Computed values

Crystal  Case  Functional  Remark  Mean phonon-defect scattering rate (1.5 THz) [ns⁻¹]  Mean phonon-defect scattering rate (2 THz) [ns⁻¹]  Mean phonon-defect scattering rate (3 THz) [ns⁻¹]  Mean phonon-defect scattering rate (4 THz) [ns⁻¹]  Mean phonon-defect scattering rate (6 THz) [ns⁻¹]
beta-Ga2O3  selenium replacing oxygen (SeO), threefold (two octahedral Ga neighbors) O site, charge +2, Se relaxed off the site, no free-carrier scattering, 1e20 defects/cm³  r2SCAN + T-matrix and Boltzmann transport  this method missed its lab check on dopants that give free carriers; the defect's scattering is probably a little low  15  94  110  130  140